First-principles data

* WMoCuAl5 (space group P4/mmm), neutral W vacancy, 32-atom cell: DFT (LDA) density of states within about 0.4 eV of the Fermi level 0.265 states/eV per atom